DFT results

Hf₀.₇₅Zr₀.₂₅O₂ + 6.25 at.% Ti (cation basis), orthorhombic Pbca, antipolar, cell and ions relaxed to zero stress, single Hf₂₃Zr₇Ti₂O₆₄ SQS cell; r²SCAN+rVV10; mean Ti charge state from Bader partitioning, positive for electron loss: 2.36 e; mean Hf charge state from Bader partitioning, positive for electron loss: 2.73 e; mean Zr charge state from Bader partitioning, positive for electron loss: 2.69 e; mean O charge state from Bader partitioning, positive for electron loss: -1.35 e